compound  symmetry  case  functional  remark  result
VO(NO$_3$)$_3$  P2$_1$/c  -  r²SCAN+rVV10  -  E$_{form}$ -0.8 eV/atom
Zn16SiTe15  I-43m  (110) surface  r²SCAN  on the Zn4SiTe3 side of (110), next to Si  r2SCAN activation energy for CH$_4$ dissociation from the gas phase 0.47 eV; activation barrier E$_a$ for CH$_4$(ads) dissociation calculated with the r2SCAN functional 0.61 eV; CH$_4$ dissociation TS energy (r2SCAN) 0.47 eV
NaTeOF$_5$  P1  -  r²SCAN+rVV10  -  rigidity modulus 12 GPa; Young's modulus of elasticity 29 GPa
langasite-type Ca$_3$Ga$_3$TaSi$_2$O$_{14}$  -  -  r²SCANh  -  computed E$_g$ 5.7 eV